Computed values

compound	space group	system	theory	remark	result	experiment
AuAg₂Te₂	C2/m, monoclinic	-	WC	-	reflectance at 589 nm 54.50 %; refractive index at 589 nm 2.650; extinction coefficient at 589 nm 3.158; refractive index at 193 nm 1.166; extinction coefficient at 193 nm 1.795	-
D022 VAl₃	-	-	optB88-vdW	-	reflectance at 589 nm 55.14 %; refractive index at 589 nm 5.255; extinction coefficient at 589 nm 2.781; refractive index at 193 nm 0.834; extinction coefficient at 193 nm 3.112	-
CuVO₃	Im3̄, cubic	+0.8% biaxial strain in the (111) plane	r²SCAN	-	reflectance at 589 nm 30.53 %; refractive index at 589 nm 1.479; extinction coefficient at 589 nm 1.540; refractive index at 193 nm 1.622; extinction coefficient at 193 nm 1.102	-
CaHgGe	Pnma, orthorhombic	-	MS1	-	reflectance at 589 nm 60.00 %; refractive index at 193 nm 1.026; extinction coefficient at 193 nm 1.731	-
InNbP₂O₈	C2/m, monoclinic	at 9 GPa	EV93	doubtful: the result may have an error that comes from the set-up or the analysis	reflectance at 589 nm 6.360 %; refractive index at 589 nm 1.670; extinction coefficient at 589 nm 0.071	-
BaSrCo₄P₈	P4/mmm, tetragonal	+2% biaxial strain in the (001) plane	TM	-	reflectance at 589 nm 44.95 %; refractive index at 589 nm 3.010; extinction coefficient at 589 nm 2.407; refractive index at 193 nm 2.093; extinction coefficient at 193 nm 1.925	-
Y4PSe2O	P2/m	-	GGA-PBEsol	-	reflectance at 589 nm 27.43 %; refractive index at 589 nm 1.776; extinction coefficient at 589 nm 1.444; refractive index at 193 nm 2.016; extinction coefficient at 193 nm 1.931	-
FeCo₄Sn₅	P4/mmm, tetragonal	-	GGA-PBEsol	-	reflectance at 589 nm 49.28 %	-
Zr₄Ru	R3̄m, rhombohedral	-	BEEF-vdW	-	reflectance at 589 nm 58.68 %; refractive index at 589 nm 3.584; extinction coefficient at 589 nm 3.699; refractive index at 193 nm 0.850; extinction coefficient at 193 nm 2.299	-
V5Cr3	P4/mmm	-1% uniaxial strain along [110]	GGA-PBEsol	-	reflectance at 589 nm 60.82 %; refractive index at 589 nm 4.062; extinction coefficient at 589 nm 3.981; refractive index at 193 nm 0.672; extinction coefficient at 193 nm 2.314	-
CaBi₂HfO₆	R3, rhombohedral	at 8 GPa	HSE06+BSE	-	reflectance at 589 nm 19.23 %; refractive index at 589 nm 2.562	-
As₂SSe₂	C2/m, monoclinic	at 0.5 GPa	HSE06+D3(BJ)	-	reflectance at 589 nm 45.57 %; refractive index at 589 nm 4.777; extinction coefficient at 589 nm 1.315; refractive index at 193 nm 1.253; extinction coefficient at 193 nm 2.121	As2SSe2 (amorphous) at ambient pressure: refractive index 2.7 (at 1550 nm)
TiNi4Al5	P4/mmm	-2% biaxial strain in the (001) plane	GGA-PBEsol	-	reflectance at 589 nm 52.23 %; refractive index at 589 nm 2.417; extinction coefficient at 589 nm 2.926; refractive index at 193 nm 1.671; extinction coefficient at 193 nm 2.330	-
Cu₄FeAl₅	P4/mmm, tetragonal	-	OFR2	-	reflectance at 589 nm 68.34 %; refractive index at 589 nm 3.006; extinction coefficient at 589 nm 4.683; refractive index at 193 nm 1.220; extinction coefficient at 193 nm 2.219	-
La₅As₄Bi	I4/mmm, tetragonal	-1% uniaxial strain along [110]	GGA-PBEsol	-	reflectance at 589 nm 35.05 %; refractive index at 589 nm 3.127; extinction coefficient at 589 nm 1.492; refractive index at 193 nm 1.298; extinction coefficient at 193 nm 2.288	-
HfSn₂	Cmcm, orthorhombic	+3% shear strain between [001] and [010]	r²SCAN	-	reflectance at 589 nm 55.74 %; refractive index at 589 nm 3.954; extinction coefficient at 589 nm 3.345; refractive index at 193 nm 1.046; extinction coefficient at 193 nm 2.802	-
Sc₅IrIn₄	P4/mmm, tetragonal	-0.5% biaxial strain in the (001) plane	r²SCAN	-	reflectance at 589 nm 50.67 %; refractive index at 589 nm 3.211; extinction coefficient at 589 nm 2.881; refractive index at 193 nm 0.827; extinction coefficient at 193 nm 2.439	-
Fe₃NiN₄	P4̄3m, cubic	-	GGA-PBEsol	-	reflectance at 589 nm 67.24 %; extinction coefficient at 589 nm 4.197; refractive index at 193 nm 1.220	-
PbTiS₃	Pm3̄m, cubic	-	TPSS	-	reflectance at 589 nm 52.28 %; refractive index at 589 nm 3.055; extinction coefficient at 589 nm 3.027; refractive index at 193 nm 0.802; extinction coefficient at 193 nm 1.616	-
ZnSn₂Se₃	I4/mmm, tetragonal	-	r²SCAN	-	reflectance at 589 nm 48.15 %; refractive index at 589 nm 4.509; extinction coefficient at 589 nm 2.106; refractive index at 193 nm 1.262; extinction coefficient at 193 nm 1.730	-
ZnPbHg₆Se₈	Pm, monoclinic	-	GGA-PBEsol	-	reflectance at 589 nm 31.41 %; refractive index at 589 nm 3.286; extinction coefficient at 589 nm 0.890; refractive index at 193 nm 1.833; extinction coefficient at 193 nm 1.953	-
BaAu₂SiS₃Se	P1, triclinic	on the lattice of BaAg2SiS3Se	GGA-PBEsol	-	reflectance at 589 nm 33.69 %; refractive index at 589 nm 3.598; extinction coefficient at 589 nm 0.748; refractive index at 193 nm 2.007; extinction coefficient at 193 nm 1.929	-
FeTi₂Si₂	C2/m, monoclinic	-2% biaxial strain in the (001) plane	GGA-PBEsol	-	reflectance at 589 nm 50.89 %; refractive index at 589 nm 3.044; extinction coefficient at 589 nm 2.905; refractive index at 193 nm 2.038; extinction coefficient at 193 nm 2.044	-
TiAlO3	Pnma	-	r²SCAN	-	reflectance at 589 nm 10.04 %; refractive index at 589 nm 1.922; extinction coefficient at 589 nm 0.086; refractive index at 193 nm 2.452; extinction coefficient at 193 nm 1.169	-